DFT results

formula  symmetry  method  plasma frequency [eV]  rms Fermi velocity [×10⁵ m/s]  resistivity times mean free path [×10⁻¹⁶ Ω m²]  lowest plasma frequency [eV]  highest plasma frequency [eV]  resistivity times mean free path along best axis [×10⁻¹⁶ Ω m²]
CaSb  P-62m  r2SCAN+rVV10  2.96  7.37  47.5  1.10  4.88  19.6
yttrium silver fluoride YAg6F12  #148  r²SCAN  0.28  0.51  348  0.24  0.29  314
niobium manganese boride NbMn3B2  #191  r²SCAN  4.23  3.76  11.3  3.32  5.62  7.44
copper nickel cobalt sulfide CuNiCoS4  #74  r²SCAN  1.52  2.07  46.7  1.46  1.59  44.0